Calculations on the (100) surface of CaRh₂GaGe [I4mm] (10.4 Å thick film) with MACE-MPA-0 (machine-learned potential) yield a specific surface energy of 1.26 J m⁻².

With BEEF-vdW, we obtain for the (110) surface of RhPt₂Zn₃ [P4/mmm] (10.7 Å thick film) a specific surface energy of 1.39 J m⁻².

Calculations on the (110) surface of VRu₂Zn [Fm3̄m] (6.3 Å thick film) with SevenNet-0 (machine-learned potential) yield a specific surface energy of 2.21 J m⁻².

With PET-OMat-S+D3(BJ) (machine-learned potential), we obtain for the (010) surface of Cd₅S₃SeTe [Imm2] (8.5 Å thick film) a specific surface energy of 0.45 J m⁻².